First-principles data

Formula & Space group & Theory & Remark & Formation energy [eV per atom] \\
\hline
BiBa$_5$PO$_2$ & No. 8 & PBEsol+D3(BJ) & doubtful: it includes the strain energy of another functional's geometry & -1.82 \\
HgCaKSb & No. 215 & PET-OMat-S+D3(BJ) (machine-learned potential) & - & -0.67 \\
Nb4Al3 & P6/mmm & r2SCAN & - & -0.34 \\
NiCoV$_2$Si$_2$ & No. 115 & revTPSS & doubtful: it includes the strain energy of another functional's geometry & -0.43 \\